First-principles data

Compound; Case; Method; Height gain of the SiCl after 115.02 fs [Å]; Height gain of the SiCl after 142.56 fs [Å]; Height gain of the SiCl after 176.41 fs [Å]; Height gain of the SiCl after 214.72 fs [Å]
Si(111) with a monolayer of Cl in on-top sites (one per top-layer Si); recoil ejection of SiCl from the surface, kick 25° from the outward normal at a random open azimuth to the group SiCl as a whole, which has 3 Si-Si bonds to the surface and whose Si lies 2.06 Å below the highest atom, 1.15 nm² cell at 0 K, one trajectory after a recoil of 9.819 eV; r2SCAN molecular dynamics; 3.55; 4.04; 4.52; 5.03